KNaAu<sub>2</sub>H<sub>6</sub> (P4/m)
functional: r2SCAN
computed Kane energy E<sub>P</sub> of the lowest direct interband transition: 2.22 eV

ScOBr (scandium oxide bromide) (Pmmn)
functional: r2SCAN
electronic part of the relative permittivity (ε<sub>el</sub>): 3.78